Simulation summary

compound; symmetry; functional; avg. Bader vol. (Ba) [Å³]; avg. Bader vol. (Ca) [Å³]; avg. Bader vol. (Zn) [Å³]
BaCaZn3; Cmcm; r²SCAN; 29.0; 17.8; 30.4